DFT results

Compound & Space group & Case & Method & Remark & Result \\
\hline
amorphous Ga-Zn oxide (Ga:Zn = 2:1) & - & O atom (bonded to 2 Ga and 1 Zn; 1.91 Å from the defect) at interstitial H (charge -1; as a hydroxyl; nearest metals Ga at 2.5 Å, Ga at 2.5 Å, Zn at 2.9 Å, Ga at 3.0 Å and Ga at 3.2 Å) & DFT (r2SCAN) & not checked against measurements; a learned potential made the glass; metals trap two of the electrons, and in HSE06 such forms are almost never as stable as charge +1; includes a lasting rearrangement of the glass; without the cell's charged background, about 0.2 eV higher per unit of positive charge; with the core hole its sign may differ & O 1s XPS binding energy shift (initial-state approximation) referenced to the mean of all O sites in the defect-free film 0.20 eV; O 1s binding energy shift without final-state effects, relative to the same atom in the absence of the defect 0.37 eV \\
Mg and Ti co-doped wurtzite Al$_{0.67}$Sc$_{0.33}$N (2.08% and 2.08% of cation sites, respectively) & - & zero stress, single Al$_{30}$Sc$_{16}$TiMgN$_{48}$ SQS, monodomain state & DFT (LDA) & the same calculation in r2SCAN+rVV10 missed its lab check & piezoelectric tensor component d$_{33}$ 40.2 pm/V; piezoelectric tensor component d$_{31}$ -13.9 pm/V; piezoelectric tensor component d$_{15}$ -2.4 pm/V; d$_{33}$,f of a substrate-clamped film along the c axis 17.47 pm/V \\
alpha-quartz silica & #154 & P substitutional on O (P$_{\mathrm{O}}$), charge -1, atom: O with 2 Si at 1.59 to 1.64 Å, 3.0 Å from the defect & HSE06 ΔSCF on r²SCAN geometries & such values missed their lab check & O 1s binding energy shift with respect to the pristine bulk -1.48 eV \\
the gas-phase dissociation SnH(NH2) → SnH + NH2 & - & - & PBE0-D3(BJ)//ωB97X-D3(BJ) & not checked against measurements & D_0 3.11 eV \\
amorphous form of InGaZnO$_4$ & - & Zn atom (bonded to 3 O; to 4 O without the defect; 2.67 Å from the defect) at an O vacancy holding two H (charge +2; as one H on metal and a hydroxyl; the missing O was bonded to 2 In and 1 Zn; nearest metals In at 2.0 Å, In at 2.3 Å, Zn at 2.7 Å, Ga at 3.4 Å and Ga at 3.6 Å) & LAK on r²SCAN geometries & such values missed their lab check; a learned potential made the glass; the structure isn't a minimum in HSE06 & QCC C_Q for Zn-67 51.9 MHz \\
the gas-phase dissociative ionization e⁻ + RuMe2 → RuMe⁺ + CH3 + 2 e⁻ & - & - & r²SCAN-D4//ωB97X-D3(BJ) & not checked against measurements; a ground state's spin is unsure & 0 K thermochemical limit for the reaction 9.76 eV \\
the reactant complex of the gas-phase ligand exchange AlCl3 + Zn(C2H5)2 → Al(C2H5)Cl2 + Zn(C2H5)Cl & - & singlet & PW6B95-D3(BJ)//ωB97X-D3(BJ) & not checked against measurements & ΔH_298 with respect to the isolated reactants -50.3 kJ/mol \\
unsupported (-101) nanosheet comprising 8 cationic layers of m-ZrO$_2$ (P21/c) & - & biaxial strain ε = +1.5%, bare surfaces & HSE06 on r²SCAN+rVV10 geometries & not checked against measurements; the k-mesh can miss a band edge & average bulk-based EA of the two surfaces 1.96 eV \\